DFT results

Formula & System & Functional & Remark & Electronic energy of the triplet relative to the singlet [eV] \\
\hline
gaseous GaMe2(AsH3)⁻ & singlet, anion of: (arsine)dimethylgallium & B2GP-PLYP-D3(BJ)//ωB97X-D3(BJ) & - & 0.65 \\
gaseous HfCp2Me⁻ & singlet, anion of: bis(cyclopentadienyl)(methyl)hafnium & r2SCAN-D4//ωB97X-D3(BJ) & more diffuse functions might bind the anion more & 0.08 \\
gaseous MoCpH(CO)2 & name: dicarbonyl(cyclopentadienyl)hydridomolybdenum & B2GP-PLYP-D3(BJ)//ωB97X-D3(BJ) & a ground state's spin is unsure & 0.32 \\
gaseous ScMe2⁻ & singlet, anion of: dimethylscandium & ωB97M-V//ωB97X-D3(BJ) & - & 0.44 \\
gaseous Sc(SH)2⁻ & singlet, anion of: bis(sulfanyl)scandium & r2SCAN-D4//ωB97X-D3(BJ) & - & 0.16 \\
gaseous Ni(dmamp)2 & name: bis(1-dimethylamino-2-methyl-2-propoxo)nickel & ωB97M-V//ωB97X-D3(BJ) & - & 0.20 \\
gaseous CoCp(CO)(N2) & name: carbonyl(cyclopentadienyl)(dinitrogen)cobalt & PBE0-D3(BJ)//ωB97X-D3(BJ) & a ground state's spin is unsure & 0.25 \\
gaseous RuOF4 & name: tetrafluorooxoruthenium & r2SCAN-D4//ωB97X-D3(BJ) & - & 0.16 \\
gaseous TiF3⁻ & singlet, anion of: titanium trifluoride & r2SCAN-D4//ωB97X-D3(BJ) & - & 0.12 \\
gaseous WSF2 & name: difluorosulfidotungsten & r2SCAN-D4//ωB97X-D3(BJ) & - & 0.19 \\
gaseous Ni(dmap)2 & name: bis(1-dimethylamino-2-propoxo)nickel & PBE0-D3(BJ)//ωB97X-D3(BJ) & - & 0.05 \\
gaseous Mo(CO)2(NH3) & name: amminedicarbonylmolybdenum & B2GP-PLYP-D3(BJ)//ωB97X-D3(BJ) & a ground state's spin is unsure & 0.18 \\